Computed values

compound  symmetry  method  V/N [Å3/atom]
S7 Se1 Zn8  P3m1  PET-OMat-S (machine-learned potential)  21
antiperovskite Ti3AlN  -  DFT-PBE  14